DFT results

At the MS2 level, rhombohedral Al1 La2 O6 Sc1 (space group R-3, #148) shows a calculated lowest direct bandgap of 4.735 eV.
At the GGA-PBEsol level, Li2VF6 (space group P-31m) shows a S-wave velocity of the polycrystalline material of 3.414 km/s and a θD from elastic constants of 524.8 K.